near-interface O vacancy in a-SiO2/β-Ga2O3(-201), 1.2 Å into the β-Ga2O3 from interface 2, at a site bonded to 3 Ga + 1 Si / TASK (remark: one site in one model; not converged with the cell's size; the same calculation in HSE06 missed its lab check) / (+2/0) charge transition level above the VBM of β-Ga2O3 2.84 eV
O_i near the amorphous-Al2O3/β-Ga2O3(-201) heterointerface, 0.7 Å into the β-Ga2O3 from interface 1, bonded to 1 Al + 1 Ga + 1 O at charge +1, bonded to 3 Al at charge -2 / HISS (remark: one site in one model; a metastable level in HSE06; the defect moves or rebonds away from this site; its depth differs with its charge; the same calculation in HSE06 missed its lab check) / (0/-1) charge transition level above the VBM of β-Ga2O3 4.14 eV / (-1/-2) charge transition level above the VBM of β-Ga2O3 3.48 eV